First-principles data

Pd3Pt12Zn (P4/mmm) / r²SCAN / shear modulus 66.9 GPa / Young's modulus 184 GPa / Poisson ratio 0.38 / density 18.8 g/cm³ / hydrostatic bulk modulus 246 GPa / universal anisotropy index 0.45
magnesium metavanadate (MgV₂O₆) (C2/m, No. 12) / r²SCAN / electron density of states mass 7.3 m_e / effective density of conduction states at 300 K 5e+20 per cm³ / distance to the next conduction band 0.00 eV / hole mass 4.9 m_e / hole density of states mass 4.6 m_e / effective density of valence states at 300 K 2.5e+20 per cm³
Ra₂AmWO₆ (Fm-3m, No. 225) / r2SCAN+U / states at the Fermi level per eV per atom of its element (Ra 6d) 0.013 / states at the Fermi level per eV per atom of its element (Am 6d) 0.036 / states at the Fermi level per eV per atom of its element (Am 5f) 1.53 / states at the Fermi level per eV per atom of its element (W 5d) 0.11 / states at the Fermi level per eV per atom of its element (O 2p) 0.032
tetragonal stannous fluoride / HSE / calculated least direct gap 4.91 eV / calculated band gap with spin-orbit coupling 4.18 eV / calculated least direct gap with spin-orbit coupling 4.84 eV